Computed values

a Ge dangling bond (backed by three O) after H addition, near the GeO$_{2}$/Ge(110) interface (2.0 Å from interface 2 on the amorphous GeO$_{2}$ side) was studied in r²SCAN (remark: one site in one model; a lower structure may be missing; its rebonding leaves an atom further out short of a bond; not checked against measurements), where its H dissociation energy to an interstitial site 5.6 Å into a-GeO$_{2}$, E$_{F}$ at the Ge CBM (positive if bound) equals 1.58 eV.